Computed values

Ta2ReOs (Fm-3m); DFT-PBE; volume 16 Å³ per atom
cesium magnesium iodide Cs4MgI6 (Im-3m, no. 229); r²SCAN+rVV10; volume 56 Å³ per atom